KEu4S5 in C2/m was studied in r²SCAN+rVV10, where its mean atomic volume equals 25.7 Å³/atom.

Within DFT-r2SCAN, CaRuRhAs2 in I-4m2 is found to have an electric field gradient V_zz at As of -3.18 ×10²¹ V/m², an As-site field-gradient asymmetry parameter of 0.31, a magnitude of C_Q(As) of 23.9 MHz and a highest pure quadrupole resonance frequency of arsenic of 12.1 MHz.

Within DFT-r2SCAN, tetragonal VFe2Pd9 in P4/mmm, tetragonal is found to have a site-resolved magnetic moment (V) of 1.55 μB and a site-resolved magnetic moment (Fe) of 3.60 μB.

rhombohedral NaCoAsO4 in R-3, rhombohedral was studied in r²SCAN+U, where its mean atomic volume equals 13.7 Å³/atom.